Computed values

Formula; Space group; Case; Functional; Remark; Result
Ti(C2H5)F3 adsorbed on Al-terminated Al3Ti(110); -; -; rev-vdW-DF2; -; "shortest bond from adsorbate Ti to surface Ti 2.64 Å; shortest adsorbate-to-substrate Ti–Al bond distance 2.76 Å; shortest adsorbate-to-substrate C–Al bond distance 2.20 Å; shortest adsorbate-to-substrate F–Al bond distance 1.86 Å; Ti–C bond length in the adsorbate 2.34 Å; Ti–H bond length in the adsorbate 2.08 Å"
unpassivated germanium (100) in the p(2×2) tilted-dimer structure; -; O atom (bonded to H and C, and to Ge of the surface) of intact adsorbed MeOH, 0.78 nm⁻² coverage; HSE06 ΔSCF on r2SCAN+rVV10 geometries; less sure, as electrons probably drifted into a level that the hole pulls down; EB(O 1s) (adsorbate-free surface E_vac = 0, calibrated to one experimental line) 538.94 eV
oxygen-deficient Al-doped rutile TiO2 (2 Ti-site Al and 1 O vacancy in 16 f.u.); -; lowest arrangement found, (100) film at -1% biaxial strain, space group Cm, the ideal rutile cell's axes; GGA-PBEsol; "not checked against measurements; the rutile cell can't hold a distortion that may lower it; undoped rutile TiO2 comes out much too soft; includes local shifts around the defects"; "mean polar displacement Δ_Ti along a 0.036 Å; mean Ti polar displacement along the b axis 0.034 Å; avg. Ti polar shift ∥ c 0.000 Å"
the gas-phase dissociative ionization e⁻ + SiF3(NHtBu) → SiF2(NHtBu)⁺ + F + 2 e⁻; -; -; PBE0-D3(BJ)//ωB97X-D3(BJ); not checked against measurements; thermochemical threshold at 0 K 13.85 eV
surface of amorphous Al2O3, initially clean, on which O atoms at an areal density of 2.7 nm⁻² have each been replaced with 2 F; -; lateral cell area of 1.11 nm²; RPBE//r2SCAN+rVV10; "a rebuilt layer, which a real surface needn't reach; one patch of a glass that a learned potential made; the slab may be too thin"; vacuum level shift relative to the unmodified surface, referenced to the electrostatic potential deep in the slab 1.24 eV
Mg-substituted polar orthorhombic Hf0.5Zr0.5O2 with Mg on 3.12% of cation sites and 1.56% of the O sites vacant to compensate it; -; one Zr16Hf15MgO63 quasi-random supercell as a single-domain (001) film, equibiaxial strain of +3%, Voigt axes set with 1 on the long axis and 3 on the polarization vector counted from the fluorite structure; DFT-LDA; not checked against measurements; "stiffness coefficient C11 238 GPa; stiffness coefficient C22 349 GPa; stiffness coefficient C33 333 GPa; stiffness coefficient C23 105 GPa; stiffness coefficient C13 75 GPa; stiffness coefficient C12 63 GPa"
the transition state of the gas-phase silylation Cu(hfac)(vtms) + SiH4 → Cu(SiH3)(vtms) + Hhfac; -; "singlet path; Hhfac: hexafluoroacetylacetone (enol), hfac: hexafluoroacetylacetonate, vtms: vinyltrimethylsilane, SiC5H12"; ωB97X-D3(BJ); -; "abs(ν_imag) 1217 cm^-1; r(Cu–H) for the extra bond linking the two reactants 1.82 Å; Mayer bond order (MBO) of the additional Cu–H bond linking the reactants 0.18; overall charge on the first reactant's atoms by Hirshfeld (stockholder) partitioning 0.16 e"
H3PO4 pathway for Si–O cleavage of the SiO_xN_y model cluster Si(NH2)2(OH)-OSiH3 in water; -; 3 added explicit waters, c(etchant) = 1 mol/L, along the associative path; B3LYP-D4/C-PCM; "this method missed its lab check; probably overstates the barrier, as another protonated group would leave first; a lower path may exist"; Gibbs energy change at 25 °C on going from the structure at the foot of the ωB97M-V barrier to the one at its top 88.0 kJ/mol
CrO2⁺ + OH + 2e⁻ channel in electron ionization of gas-phase CrO2(OH); -; -; CCSD(T)//ωB97X-D3(BJ); "not checked against measurements; some of this molecule's thresholds have a large triples correction; spin-contaminated"; thermochemical threshold at 0 K 13.60 eV
t-phase ZrO2 (P42/nmc) with 6.25% Nd (cation-site basis) and 1.56% compensating O vacancies (O-site basis); -; 0% biaxial strain relative to the polar phase's (111) plane, lowest-energy orientation for this phase, one Zr30Nd2O63 SQS cell; DFT-LDA; the same calculation in r2SCAN+rVV10 missed its lab check; "mean static dielectric constant at fixed strain 38.9; static relative permittivity perpendicular to the film plane, strain held fixed, 4-fold axis inclined about 55° to the normal 38.1; ε_min^S (static, smallest principal value) 28.0; intermediate principal static dielectric constant at constant strain 33.9; highest principal component of the static clamped-strain permittivity 54.8"
Rh; No. 225; Ga solute substituting for Rh at the edge dislocation with Burgers vector 1/2⟨110⟩, slip vector 1/2⟨110⟩ on (111), line sense along ⟨112⟩, one defect per 9.3 Å of dislocation length; r2SCAN on PBEsol geometries; this method missed its lab check in other metals; binding energy to the dislocation (positive = attractive) 0.32 eV
reaction Ni(acac)2* → Ni(CH3C(O)CC(CH3)O)(acac)* + H* on Al/Ni-terminated NiAl(110) precovered with 1.2 acac per nm²; -; 1.64 nm² cell, acac: acetylacetonate; RPBE//rev-vdW-DF2; -; TS energy shift, covered minus clean surface, gas-referenced 0.27 eV
amorphous indium gallium oxide with an atomic In:Ga ratio of 3:1; -; "O atom (bonded to 3 In and 1 Ga; 2.61 Å from the defect) at an O vacancy holding one H (charge +1; as H on metal; the missing O was bonded to 1 In and 2 Ga; nearest metals Ga at 2.1 Å, In at 2.3 Å, Ga at 2.7 Å, Ga at 3.3 Å and In at 3.5 Å)"; r2SCAN meta-GGA; "not checked against measurements; a learned potential made the glass; without the cell's charged background, about 0.2 eV higher per unit of positive charge; with the core hole its sign may differ"; "initial-state O 1s core-level binding energy shift relative to the O average in the defect-free film 0.29 eV; O 1s BE shift (initial state only, same atom, defective minus pristine) 0.10 eV"
dissociative ionization of gaseous SbCl3(PH3) by electron impact to give SbCl3 + PH3⁺ + 2 e⁻; -; -; CCSD(T)//ωB97X-D3(BJ); not checked against measurements; thermochemical threshold at 0 K 9.93 eV
unsupported 5-cation-layer HfO2 (101) slab cleaved from the tetragonal P42/nmc phase; -; HF adsorbed on both surfaces at 4 per 45 Å² each, indexed to lattice parameters 3.6, 3.6 and 5.2 Å; r2SCAN+rVV10; "not checked against measurements; it may have no barrier to the lower form; sensitive to the arrangement of H; only metastable"; "mean cation–O bond length for 3-coordinate O on the lower-vacuum-level side 2.09 Å; average QTAIM atomic charge of O coordinated to 3 cations at the surface with the lower vacuum level -1.30 e; mean cation–O bond length for 4-coordinate O on the lower-vacuum-level side 2.20 Å; average QTAIM atomic charge of O coordinated to 4 cations at the surface with the lower vacuum level -1.34 e; average bond length of H2O bonded to 1 cation on the surface with the lower vacuum level 2.34 Å; average Bader charge of H2O bonded to 1 cation on the surface with the lower vacuum level 0.04 e"
α-cristobalite SiO2(101) surface with 4.9 Cl atoms per nm²; -; reaction Mo(CO)6 → Mo(CO)5* + CO, lateral cell area 1.63 nm², under 10 Pa of gas; transition-state theory on rev-vdW-DF2//r2SCAN+rVV10; this method missed its lab check on sticking probabilities; "log10 of the net turnover frequency in s⁻¹ at 150 °C, neglecting competing reactions -13.4; log10 of the net turnover frequency in s⁻¹ at 250 °C, neglecting competing reactions -10.6; log10 of the net turnover frequency in s⁻¹ at 350 °C, neglecting competing reactions -8.7; log10 of the net turnover frequency in s⁻¹ at 450 °C, neglecting competing reactions -7.3"
TaSi2; No. 180; Co diffusion via vacancies, replacing silicon, with a silicon-site vacancy as its partner; r2SCAN meta-GGA; not checked against measurements; Eb(solute–vacancy), with Eb > 0 for attraction -0.01 eV
amorphous In-Ga-Zn oxide (In:Ga:Zn = 2:1:1); -; "O atom (neighbours Ga at 1.82 Å (which has 4 O), Zn at 1.88 Å (4 O), Zn at 2.01 Å (4 O), Ga at 2.22 Å (5 O); 3.53 Å from the defect) at an O vacancy (charge +2; the missing O was bonded to 2 In and 2 Zn; nearest metals Zn at 1.8 Å, Zn at 2.1 Å, In at 2.3 Å, In at 2.7 Å and Ga at 3.3 Å)"; HSE06 ΔSCF on r2SCAN geometries; "not checked against measurements; a learned potential made the glass; includes a lasting rearrangement of the glass; without the cell's charged background, about 0.2 eV higher per unit of positive charge"; O 1s binding energy relative to the average for oxygen in the defect-free film 0.34 eV
Zr5AgPb3; P63/mcm; r2SCAN structure; r2SCAN + Boltzmann transport with a constant mean free path; "this method missed its lab check; the mean Hall coefficient's sign depends on the scattering that is assumed; the bands' parts of the mean Hall coefficient nearly cancel, so unequal scattering could change even its sign; so anisotropic that a polycrystal's value can lie far from the mean"; "ordinary Hall coefficient R0 at 295 K in a weak field parallel to a (negative for electron-like carriers) -0.907 ×10⁻¹⁰ m³/C; low-field ordinary RH (295 K, H ∥ c) 4.05 ×10⁻¹⁰ m³/C; ordinary RH at 295 K (low-field limit, directional average, negative if electron-like) 0.746 ×10⁻¹⁰ m³/C"
an adlayer of AlCl on Al/Rh-terminated RhAl(110); -; 1.01 nm² cell; rev-vdW-DF2; -; "work function at a coverage of 4.9 per nm² 5.34 eV; layer-averaged Bader charge of the adsorbates at a surface density of 4.9 nm⁻² 0.95 e; work function at a coverage of 5.9 per nm² 4.82 eV; layer-averaged Bader charge of the adsorbates at a surface density of 5.9 nm⁻² 0.93 e; work function at a coverage of 6.9 per nm² 4.63 eV; layer-averaged Bader charge of the adsorbates at a surface density of 6.9 nm⁻² 0.89 e"
vacant O site near the boundary between non-crystalline HfO2 and non-crystalline InGaZn4O7; -; 6.7 Å into the amorphous InGaZn4O7 from interface 1, total charge +1, reaction: H in the O vacancy → the vacancy + H on a nearby anion; r2SCAN + transition-state theory with a kT/h prefactor; "one path at one site in one model; not checked against measurements"; "common logarithm of the forward rate coefficient in s⁻¹, with zero-point correction, at 125 °C 1.3; common logarithm of the forward rate coefficient in s⁻¹, with zero-point correction, at 400 °C 6.3"
N-for-O substitution in amorphous Ga-Zn oxide with 5 Ga to every 1 Zn; -; O site, originally CN = 3 with r(O–Ga) = 1.81, 1.84 Å and r(O–Zn) = 2.08 Å; r2SCAN meta-GGA; "a learned potential made the glass; not checked against measurements, and a related check on crystals missed; a single hole may be bound too weakly; one site in one model"; "donor ionization energy (+1/0) 1.74 eV; transition level ε(0/-1) measured down from the CBM 1.07 eV; transition level ε(+1/0) measured from the VBM 0.41 eV; acceptor ionization energy (0/-1) 1.08 eV"
the aqueous equilibrium [NbO(OH)3(H2O)2] + NH2OH ⇌ [NbO(NH2OH)(OH)3(H2O)] + H2O; -; ligand, in any protonation state: hydroxylamine; r2SCAN-D4/SMD//B3LYP-D4 with 12 explicit outer waters; not checked against measurements, and ωB97M-V/SMD's mean absolute error on binding constants is 1.8 log units; base-10 logarithm of the equilibrium constant at 25 °C 5.1
gaseous Hf(MeCp)(NMe2)3; -; name: tris(dimethylamido)(methylcyclopentadienyl)hafnium; ωB97X-D3(BJ); -; E_ZPE 9.761 eV
the gas-phase dissociative ionization e⁻ + tBuNH2 → NHtBu + H⁺ + 2 e⁻; -; parent molecule: tert-butylamine; CCSD(T)//ωB97X-D3(BJ); -; thermochemical threshold at 0 K 17.87 eV
monoclinic HfO2(010) between TiN(001) electrodes with 7.5 more O per nm²; -; "O atom (bonded to 4 Hf at 2.06 to 2.81 Å; 4.6 Å into the monoclinic HfO2(010) from the electrode's outer plane) in a stack"; r2SCAN meta-GGA; one small model of the interface; "ground-state Bader charge of O -1.35 e; increase in electron population on the core-hole atom from states within about 1 eV of the Fermi energy 0.00"
Si-O bond breaking by H3PO4(aq) in a cluster model of HSQ (SiH(OH)2-OSiH3); -; 3 added explicit waters, c(etchant) = 1 mol/L, along the associative path; ωB97M-V/C-PCM//B3LYP-D4; this method missed its lab check; "ΔG of the reactant complex vs. separated reactants (25 °C) 12.1 kJ/mol; Gibbs free energy change at 25 °C from the separated reactants to transition state 1 (Si-O bond-forming step) 47.2 kJ/mol; Gibbs energy change from the separated reactants to the first intermediate (adduct) at 25 °C 41.1 kJ/mol; free energy of the hydrogen-transfer transition state TS2 with respect to the isolated reactants at 25 °C 68.1 kJ/mol; Gibbs free energy change from the separated reactants to the second intermediate, an adduct, at 25 °C 61.7 kJ/mol; relative Gibbs energy of TS3 (Si-O scission, 25 °C, separated reactants = 0) 63.0 kJ/mol"
reaction Ir(Cp)* + H* → Ir* + CpH* on Ir(211); -; -; RPBE//rev-vdW-DF2; this method puts whole depositions too far uphill; reaction energy with each species adsorbed separately 0.20 eV
gaseous NiCp; -; name: (cyclopentadienyl)nickel; CCSD(T)//ωB97X-D3(BJ); "not checked against measurements; a ground state's spin is unsure"; "electron affinity (adiabatic) 0.73 eV; first VDE of the corresponding monoanion 0.91 eV"
Ca-Si co-doped wurtzite AlN with 16.7% Ca and 16.7% Si on the cation sites; -; film orientation (0001), -2% biaxial strain, Al32Ca8Si8N48 simulation cell, one quasi-random structure; r2SCAN meta-GGA; not checked against measurements; "ε11^S (static, ⊥ c) 8.76; static dielectric constant along c at fixed strain 11.78"
beta-Si3N4; P63/m; B on Si's site next to C on Si's site, charge 0, spin 1/2, about C1 symmetry, nucleus: B with 4 N at 1.56 to 1.80 Å, part of the defect, 4.08 Å from the atom with the most spin; r2SCAN on HSE06 geometries; in a test radical the isotropic part was over 25% off the all-electron value; "¹¹B Fermi contact term A_iso -0.03 MHz; b(¹¹B) (A∥ = a + 2b) 0.29 MHz"
a-InGaZnO (In:Ga:Zn = 3:1:1); -; "In atom (bonded to 4 O; 3.21 Å from the defect) at an O vacancy holding two H (charge +2; as one H on metal and a hydroxyl; the missing O was bonded to 3 In and 1 Ga; nearest metals Ga at 1.7 Å, In at 2.3 Å, In at 2.6 Å, In at 2.9 Å and In at 3.3 Å)"; LAK on r2SCAN geometries; "such values missed their lab check, which had only other elements; a learned potential made the glass"; QCC C_Q for In-115 239 MHz